Calculated properties

Hf5ZrC6 (C2/m) | r²SCAN | E_ads of CO (r2SCAN): -1.60 eV
Pt3Au(0001) surface (R3m), slab: large | r²SCAN | E_ads of CO (r2SCAN): -1.86 eV | E_ads of SH (r2SCAN): -0.72 eV | r2SCAN adsorption energy difference (CO minus SH): -1.14 eV
Ir9O (C2/m), (001) surface, slab: large | r²SCAN | E_ads of CO (r2SCAN): -1.82 eV
KIr4Si3 (P4/mmm), (001) surface, slab: large | r²SCAN | E_ads of CO (r2SCAN): -0.43 eV
KCu4Se3 (P4/mmm), (102) surface, slab: large | r²SCAN | E_ads of CO (r2SCAN): -0.60 eV
Cu2VI5(20-1) surface (Cm), slab: large | r²SCAN | E_ads of CO (r2SCAN): -0.72 eV
CsNb2O4(100) surface (Pmmn) | r²SCAN | E_ads of CO (r2SCAN): -0.36 eV
Ag2MoO4 (Fd-3m), (100) surface, slab: large | r²SCAN | E_ads of CO (r2SCAN): -0.72 eV
Ni2GaAlSi (P3m1), slab: large | r²SCAN (remark: −1.44 eV and −1.32 eV on other faces) | E_ads of CO (r2SCAN): -1.24 eV
CuBeTe2 (R3m), slab: large | r²SCAN | E_ads of CO (r2SCAN): -0.85 eV
Zr5Pd6Sn9(0001) surface (R3m) | r²SCAN | E_ads of CO (r2SCAN): -0.27 eV
MgRhSn2(111) surface (Cmcm) | r²SCAN | E_ads of CO (r2SCAN): -1.08 eV